Computed values

Within r2SCAN, Sc2CuB6 [No. 55] is found to have an imaginary part of the interband dielectric function at 3 eV of 10 and an imaginary part of the interband dielectric function at 5 eV of 7.7.
LaAu<sub>2</sub>Ge<sub>2</sub> [P4/nmm, No. 129] was studied in r2SCAN, where its imaginary part of the interband dielectric function at 3 eV equals 13 and its imaginary part of the interband dielectric function at 5 eV equals 6.9.
Within r2SCAN, TiMoGa6 [P4/mmm] is found to have an imaginary part of the interband dielectric function at 3 eV of 29 and an imaginary part of the interband dielectric function at 5 eV of 19.
HfCuAu<sub>2</sub> [Pmmn, No. 59] was studied in r2SCAN, where its imaginary part of the interband dielectric function at 3 eV equals 12 and its imaginary part of the interband dielectric function at 5 eV equals 11.